First-principles data

Formula  Symmetry  System  Method  Remark  Result  experimental value
Na$_{2}$C$_{2}$  Immm  -  r2SCAN  -  magnetization M 0.00 Bohr magnetons per atom  -
RbLuSe2  P63/mmc  -  HSE06  -  calculated band-gap energy 2.96 eV  -
cubic SrFeO$_{3}$  -  -  PBE  -  calculated density 5.61 g/cc; E$_{hull}$ (compound itself excluded from the hull) -15 meV per atom; crystal binding energy relative to isolated atoms 5.17 eV atom⁻¹; DOS at E$_{F}$ 0.22 per eV per atom  density = 5.488 g/cm³ (perovskite, from unit-cell volume)
NiFe$_{3}$O$_{6}$  P1  -  r2SCAN+U  -  volume per atom 9.9 Å³/atom  -
NaHg$_{2}$TaF$_{6}$  Fm$\bar{3}$m  -  r2SCAN  -  magnetization M 0.00 Bohr magnetons per atom  -
CsKCa2F6  P4/mmm  -  r2SCAN0  -  volume per atom 17.6 Å³/atom  -
LiEuAs  Pnma  -  r2SCAN+rVV10  -  volume per atom 21.5 Å³/atom  -
ordered Mg$_{0.5}$Zn$_{0.5}$Se  I$\bar{4}$2d  -  HSE06  -  calculated band-gap energy 3.01 eV  -
ErOs$_{2}$Si$_{2}$  I4/mmm  -  PBE  -  modulus of rigidity 83.4 GPa; Young's modulus 216 GPa  -
Na$_{2}$TiTeO$_{6}$  P2$_{1}$/c  -  r2SCANh  -  magnetization M 0.00 Bohr magnetons per atom  -
YNiAl$_{4}$Ge$_{2}$  R$\bar{3}$m  -  PBE  -  volume per atom 18.8 Å³/atom  -
NSF$_{3}$  Pnma  -  r2SCAN+D4  -  magnetization M 0.00 Bohr magnetons per atom  -
Cu1 Pr1 S2  P21/c, monoclinic  -  r2SCAN  4f levels left out  calculated band-gap energy 1.37 eV  -
Cu$_{2}$Te  Fm$\bar{3}$m  -  r2SCAN  -  modulus of rigidity 3 GPa; Young's modulus 8 GPa  -
CsAuF$_{6}$  R$\bar{3}$  -  r2SCAN  -  volume per atom 17.8 Å³/atom  -
AgHgSI  I2$_{1}$2$_{1}$2$_{1}$  -  HSE06  -  calculated direct gap E$_{g}$^dir 1.55 eV  -
Li$_{3}$CrF$_{6}$  R3  -  r2SCAN+U  -  volume per atom 9.7 Å³/atom  -
LaEuNi4P4  P4/mmm  -  r2SCAN  -  formation enthalpy -1.02 eV atom⁻¹  -
Rb$_{3}$Mn$_{6}$As$_{5}$  P4mm  -  r2SCAN+rVV10  -  formation enthalpy -0.57 eV atom⁻¹  -
GdHfTeI$_{5}$  P2/m  -  r2SCAN  -  calculated density 5.33 g/cc; E$_{hull}$ (compound itself excluded from the hull) 72 meV per atom; crystal binding energy relative to isolated atoms 3.62 eV atom⁻¹  -
CdGeP$_{2}$  Pna2$_{1}$  start: r²SCAN  G0W0@r2SCAN  -  minimum direct band gap E$_{g}$ (G0W0 on r2SCAN) 1.88 eV; ΔE$_{g}$ (direct minus fundamental, G0W0 from r²SCAN) 0.02 eV  CdGeP2 (chalcopyrite, I-42d): band gap = 1.72 eV
GdCu  Pm-3m  -  r2SCAN  -  formation enthalpy -0.17 eV atom⁻¹  -
open-framework Si (Si24)  Cmcm  -  r2SCAN  -  modulus of rigidity 52.3 GPa; Young's modulus 130 GPa  Si (Fd-3m): shear modulus = 65.97 GPa (298 K, quasi-isotropic), Young's modulus = 169 GPa (single crystal, bulk crystal)
Fe$_{4}$Pt$_{9}$Au$_{3}$  Pm$\bar{3}$m  -  r2SCAN  -  E(lowest collinear) − E(noncollinear) 0.0 meV per magnetic atom; noncollinear stabilization energy with the crystal structure held fixed 0.0 meV per magnetic atom; energy lowering from the most stable planar or collinear to a non-coplanar spin structure 0.0 meV per magnetic atom; stabilization energy of the most stable spin configuration found, collinear or not, relative to the trial's own configuration 0.0 meV per magnetic atom; resultant moment per magnetic site with spin orientations relaxed 0.00 μ_B; net magnetization μ₀M with unconstrained spin directions 0.00 T  -